hexagonal lanthanum oxide (space group P-3m1), Br on the O site, on the 1a site with 6 La + 6 O neighbours at a mean 2.94 Å by DD-RSH-CAM (remark: this charge state isn't settled) => d_min(Br–La), q = -1 2.94 Å, off-center displacement of Br (charge state -1) 0.00 Å